The (100) surface plane of FeCo$_{2}$Pt (I$\bar{4}$m2) (7.2 Å thick film) was studied in HISS, where its calculated bandgap energy equals 0.00 eV.
Within PBEsol+DMFT, BaRh$_{2}$Ga$_{5}$ (C2/m) is found to have a calculated bandgap energy of 0.00 eV.
Within HSE06 hybrid DFT, the (001) surface plane of Ni$_{8}$InSn$_{2}$ (Immm) (5.5 Å thick film) is found to have a calculated bandgap energy of 0.00 eV.
The (010) surface plane of Sr$_{2}$N$_{2}$Cl (C2/c) (6.1 Å thick film) was studied in HSE06 hybrid DFT, where its calculated bandgap energy equals 0.00 eV.